DFT results

CrFeNi2 (P4/mmm, no. 123)
functional: r²SCAN
formation energy from the elements: -0.01 eV per atom

ThSi (thorium monosilicide) (Fm-3m, no. 225)
functional: r²SCAN+rVV10
crystal density: 7.86 g/cm3
formation energy ΔEcp relative to the most competing phases: 35 meV/atom
E_coh: 6.28 eV per atom
density of states at the Fermi energy: 0.27 per eV per atom
expt.: ThSi (orthorhombic, Pnma): density 9.03 g/cm³ (theoretical density)

Cr4La4O11 (P2/c, no. 13)
functional: r²SCAN+U
crystal density: 6.67 g/cm3
formation energy ΔEcp relative to the most competing phases: 54 meV/atom

GdAlO2 (P4/mmm)
functional: r²SCAN
magnetic moment per atom: 0.00 Bohr magnetons per atom

FeMgNiSe4Sn (Pmmm, no. 47)
functional: r²SCAN+rVV10
mean atomic volume: 21.9 Å³/atom

LaMgO4Y (P-3m1, no. 164)
functional: r²SCAN
crystal density: 5.32 g/cm3
E_coh: 6.46 eV per atom

Bi3NbO5 (P-1)
functional: r²SCAN+rVV10
mean atomic volume: 17.9 Å³/atom

Co3CrY2 (R-3m, no. 166), double counting: fixed, bands: pbesol, kelvin: 600
functional: PBEsol+DMFT at 600 K with a fixed double counting, paramagnetic
paramagnetic DMFT band gap: 0.0 eV
DMFT mass renormalization: 1.56
linear specific-heat coefficient γ (DMFT, per f.u.): 18.7 mJ/(mol K²)
maximum single-axis long-lived local moment of the paramagnetic phase from DMFT: 0.99 μ_B
largest instantaneous local magnetic moment along one axis from DMFT: 2.32 μ_B

BaP2Pt3Zn2 (P-3m1, no. 164)
functional: r²SCAN
crystal density: 9.11 g/cm3
formation energy ΔEcp relative to the most competing phases: 218 meV/atom
E_coh: 4.25 eV per atom
density of states at the Fermi energy: 0.26 per eV per atom

Y3Fe4Ge2Si4 (Cmmm)
functional: r²SCAN
mean atomic volume: 16.7 Å³/atom

Mo4S8Ti (F-43m, no. 216)
functional: r²SCAN
compression modulus: 92 GPa

T2-Al2C2Mg(0001) slab
functional: r²SCAN+rVV10
ionization energy: 4.05 eV

NiMn2O4 (nickel manganite) (Cm, no. 8)
functional: r²SCAN+U
maximum local magnetic moment: 3.96 μ_B
saturation magnetic polarisation Js: 0.93 T
FM stabilisation energy against the most favourable competing order: -40 meV per magnetic atom
expt.: NiMn2O4 (phase not stated): saturation moment per atom 0.25 μB (4.2 K, cation distribution parameter y = 0.93)

AuBiHfTe4 (P2/m, no. 10)
functional: r²SCAN+rVV10
magnetic moment per atom: 0.00 Bohr magnetons per atom

Al6CuFe2Pd3 (P-3m1, no. 164)
functional: GGA-PBEsol
maximum local magnetic moment: 0.68 μ_B
saturation magnetic polarisation Js: 0.00 T
Fermi-level spin polarization magnitude: 0.00 %
FM stabilisation energy against the most favourable competing order: -6 meV per magnetic atom

Ba5S4Te (R-3m, no. 166)
functional: HSE06
calculated VBM–CBM gap: 2.20 eV